{"formula": "NbW₂ (100) surface", "sg": "Cmmm", "case": "film thickness 4.8 Å", "xc": "HSE06 hybrid DFT", "remark": "doubtful: it includes the strain energy of another functional's geometry", "surface energy [J/m2]": 3.91}
{"formula": "As₂Ir₂Sr (100) surface", "sg": "I4/mmm", "case": "film thickness 6.1 Å", "xc": "r2SCAN meta-GGA", "surface energy [J/m2]": 1.10}
{"formula": "Mo₂V₇W₂ (001) surface", "sg": "C2/m", "case": "film thickness 5.7 Å", "xc": "DFT (PBEsol)", "surface energy [J/m2]": 3.27}
{"formula": "O₄PtSn (100) surface", "sg": "Cmmm", "case": "film thickness 16.3 Å", "xc": "SevenNet-0 (machine-learned potential)", "surface energy [J/m2]": 0.87}
{"formula": "AgLaOSe (100) surface", "sg": "P4/nmm", "case": "film thickness 8.2 Å", "xc": "MACE-MPA-0 (machine-learned potential)", "surface energy [J/m2]": 0.79}
{"formula": "scandium(III) sulfide (Sc₂S₃)", "sg": "Fddd", "case": "(010) slab, film thickness 5.1 Å", "xc": "DFT (PBEsol)", "surface energy [J/m2]": 0.55}
{"formula": "C₄NbTaTi₂ (110) surface", "sg": "P4mm", "case": "film thickness 6.6 Å", "xc": "HSE06 hybrid DFT", "remark": "doubtful: it includes the strain energy of another functional's geometry", "surface energy [J/m2]": 1.71}
{"formula": "MgMnPd₆ (100) surface", "sg": "I4mm", "case": "film thickness 9.7 Å", "xc": "AM05", "remark": "doubtful: it includes the strain energy of another functional's geometry", "surface energy [J/m2]": 1.80}
{"formula": "Mg2CuAl", "sg": "P63/mmc", "case": "(0001) surface, 12.6 Å film", "xc": "HSE06 hybrid DFT", "remark": "doubtful: it includes the strain energy of another functional's geometry", "surface energy [J/m2]": 0.79}
{"formula": "V3W3Ge2", "sg": "R32", "case": "(10-10) surface, 9.8 Å film", "xc": "vdW-DF3-opt2", "remark": "doubtful: it includes the strain energy of another functional's geometry", "surface energy [J/m2]": 2.90}
{"formula": "AlRh₅ (010) surface", "sg": "Cmmm", "case": "film thickness 11.4 Å", "xc": "DFT-LDA", "remark": "doubtful: it includes the strain energy of another functional's geometry", "surface energy [J/m2]": 2.92}
{"formula": "CGeSi₆ (11-20) surface", "sg": "R3m", "case": "film thickness 7.4 Å", "xc": "MS-PBEl", "remark": "doubtful: it includes the strain energy of another functional's geometry", "surface energy [J/m2]": 1.30}